Calculated properties

Task: estimate the r2SCAN+rVV10 result for the band of the Si-O stretch of O bonded to Hf and Si (mixed with the Hf-O stretch of O bonded to Hf and Si; motion of the slab's own bonds; one mode per cell) at the reacting site after the step O-HfCl3* + glycol → O-HfCl2(OCH2CH2OH)* + HCl (earlier: HfCl4 binds at O-H and loses Cl as HCl) on SiO$_2$(101) (α-cristobalite, 4.9 single silanols/nm²) (lateral cell size 1.6 nm²) (remark: the product may have lower forms).
Answer: average interatomic distance in the bonds that stretch 1.613 Å, interatomic force constant along the bond axis, from the Cartesian Hessian 24.8 eV/Å² and relative weight of the specified vibration in the band 48 %